amorphous InGaZnO4, Ga atom (bonded to 4 O; 3.30 Å from the defect) at an O vacancy (charge +2; the missing O was bonded to 2 In and 2 Zn; nearest metals Zn at 2.0 Å, In at 2.2 Å, In at 2.5 Å, Zn at 2.6 Å and Ga at 3.1 Å) | LAK on r2SCAN geometries (remark: such values missed their lab check; a learned potential made the glass; includes a lasting rearrangement of the glass) | ⁷¹Ga C_Q: -14.1 MHz
silicon (Si) [Fd-3m], substitutional Sb on the Si site at the interstitial-type Frank partial dislocation, Burgers vector 1/3⟨111⟩, line along ⟨110⟩, fault plane (111), core structure: 5/7 ring, with every atom fourfold, one defect per 15.4 Å of line | HSE06 on r2SCAN geometries (remark: not checked against measurements) | most stable charge state at the dislocation core with the Fermi level at mid-gap: 1 e | equilibrium charge state q in the bulk for E_F = E_VBM + E_g/2: 1 e
GaMe3 adsorbed on bare monoclinic HfO2(001), coverage 0.95 × 10¹⁴ cm⁻², molecular state | r2SCAN+rVV10 (remark: the surface is metastable, as it has a lower form) | shortest interfacial C-Hf bond, adsorbate C to substrate Hf: 2.50 Å | shortest interfacial H-Hf bond, adsorbate H to substrate Hf: 2.36 Å | shortest interfacial Ga-O bond, adsorbate Ga to substrate O: 1.96 Å | largest change in Ga-C bond length on adsorption: 0.160 Å | largest change in C-H bond length on adsorption: 0.014 Å
amorphous TiO2 with 4.1 OH/nm², reaction [C4H10O3P]H* + HfCl4 → [C4H10O3P]HfCl3* + HCl at a full inhibitor layer of butylphosphonic acid (bound by BuPO3H2 + OH* → PC4H10O3* + H2O; 3.4 per nm²), in-plane cell area 1.46 nm² | r2SCAN+rVV10 (remark: not checked against measurements; an unconfirmed saddle; one patch of a glass that a learned potential made) | TS energy relative to separated reactants: -0.74 eV | reaction barrier from the adsorbed state: 0.87 eV
compacted amorphous SiO2, one NO molecule, at the minimum-energy site of one simulation cell, centre 2.51 Å from the closest atom of the guest-free glass, closest contact N···O = 2.57 Å | rev-vdW-DF2 on r2SCAN+rVV10 geometries (remark: not checked against measurements; the glass is a bond-switching model; the search can miss sites where the gas takes an electron or reacts) | solution energy E_sol (gas-phase reference, negative = bound): 0.17 eV
BN [F-43m], F on N's site, charge +1, 1 unpaired electron, no free-carrier scattering, 1e20 defects/cm³ | HSE06 (partly with r2SCAN force constants) + T-matrix and Boltzmann transport (remark: the same calculation in r2SCAN missed its lab check on dopants that give free carriers; the defect's scattering is probably a little low; leaves out scattering by the defect's spin or reorientation; from a small supercell, whose images affect the defect strongly; rough, as an atom is too loosely held to be harmonic; rough, as its distortion may be an artifact of one k-point) | κ_L reduction at 300 K: 65 % | 1/κ_defective − 1/κ_pristine at 300 K: 2.0 m K/kW
interstitial N at the coincidence interface of Al3Sc(111) with two sheets of graphene, 1 solute per 0.87 nm², 3:16 surface-cell coincidence, twist 30°, graphene strain 1.8% and 1.8% | r2SCAN+rVV10 (remark: not checked against measurements; an idealized interface, with no sites tried inside the graphene) | energy of the solute at its most stable segregation site minus that at an interstitial site in bulk Al3Sc: -0.61 eV
reaction Ru(EtCp)(dmpd)* + O* → Ru(cyclo[C(CHCH3)CHCHCHCH])(dmpd)* + OH* on Ru(0001), dmpd: 2,4-dimethylpentadienyl | optB88-vdW//rev-vdW-DF2 (remark: the same calculation in rev-vdW-DF2 missed its lab check; an adsorbed state has a lower form, perhaps behind a barrier; no saddle, and the path may rise further) | energy of the highest point on the proposed path relative to the reactants adsorbed separately: 1.43 eV
alpha-Si3N4 [P31c], interstitial Mn | DD-RSH-CAM (remark: a lower state may be missing; this method missed its lab check on levels) | E_ZPL (hole capture, initial charge +1): 4.90 eV | Franck–Condon relaxation energy on hole trapping by the +1 charge state: 0.74 eV | average phonon energy ⟨ħω⟩ for hole trapping at a defect of charge +1: 80 meV | lower limit of the Huang-Rhys parameter for hole capture at q = +1: 9.2 | classical hole capture barrier from the configuration coordinate diagram (initial charge +1): 5.90 eV | emission peak energy for radiative hole capture in charge state +1: 4.17 eV
a-InGaO (In:Ga = 1:1), hydroxyl's O at interstitial H (charge -1; with two electrons trapped on metals) | r2SCAN ΔSCF (remark: a learned potential made the glass; without the cell's charged background, about 0.2 eV higher per unit of positive charge; some sites may ionize in a larger cell; some sites aren't minima in HSE06; most sites include a lasting rearrangement of the glass; most sites are probably less stable than at charge +1) | mean O 1s binding-energy shift of the 3 sites coordinated by 1 In and 2 Ga, referenced to the mean for O in the defect-free film: 1.17 eV
reaction Ni(Cp)* → Ni(cyclo[CCHCHCHCH])* + H* on Ni-terminated δ-Ni2Si(100) (axes b < a < c) | harmonic transition-state theory on rev-vdW-DF2 (remark: this method missed its lab check on barriers) | log10 k_f(200 °C) in s⁻¹: 6.1 | log10 k_f(300 °C) in s⁻¹: 7.2 | log10 k_f(400 °C) in s⁻¹: 8.1 | log10 k_b (s⁻¹ per site, unit coverages) at 300 °C: 11.1
isolated W adatom on W(110) with 0.25 ML of Mg substituted into the surface layer | transition-state theory on PBEsol with r2SCAN+rVV10's prefactor (remark: not checked against measurements; the added element's arrangement is assumed) | single-path hopping rate in the most favorable direction at 25 °C: 1.5e-35 s⁻¹ | single-path hopping rate in the most favorable direction at 100 °C: 5.6e-26 s⁻¹ | single-path hopping rate in the most favorable direction at 250 °C: 4.5e-15 s⁻¹ | single-path hopping rate in the most favorable direction at 400 °C: 5e-09 s⁻¹
HF adsorbed on H-terminated 4H-SiC(000-1), with one H on each top C atom, coverage 1.02 × 10¹⁴ cm⁻², molecular state | ωB97M-V//r2SCAN+rVV10 (remark: not checked against measurements) | ΔE_ads (negative means binding): -0.17 eV
MoOF4(a) → MoOF3(a) + F(a) on the Mo(111) facet | RPBE//rev-vdW-DF2 (remark: it probably has a faster way to split) | reaction barrier measured from the adsorbed reactant: 0.11 eV | apparent activation barrier, referenced to the gas-phase reactant: -3.07 eV
gaseous C5Me5, name: pentamethylcyclopentadienyl radical | ωB97X-D3(BJ) | least positive Hirshfeld (stockholder) charge carried by any one CH3 group: 0.01 e | max. signed Hirshfeld charge on one CH3 group: 0.05 e | lowest Hirshfeld charge on any C atom not bonded to H: -0.07 e | highest Hirshfeld atomic charge of any C without C–H bonds: 0.02 e | lowest spin population on any one CH3 group from Hirshfeld analysis: -0.01 | highest Hirshfeld spin density on any one CH3 group: 0.08
pyridine adsorbed on bare β-Ga2O3(010), coverage 0.73 × 10¹⁴ cm⁻², molecular state | HSE06-D3//r2SCAN+rVV10 (remark: the surface is metastable, as it has a lower form) | ΔE_ads (negative means binding): -2.12 eV